crystal & case & theory & remark & isotropic component of the tin-119 hyperfine tensor [MHz] & ¹¹⁹Sn dipolar hyperfine coupling T (A∥ = a$_{iso}$ + 2T) [MHz] \\
\hline
rutile SnO$_{2}$ & Sn-site Mg (Mg$_{Sn}$), charge -1, spin 1/2, about Cs symmetry, nucleus: Sn with 6 O at 2.06 to 2.07 Å, 4.82 Å from the atom with the most spin, mean of 2 alike & DD-PBE0 on HSE06 geometries & the isotropic part lacks core polarization & 13.2 & -0.70 \\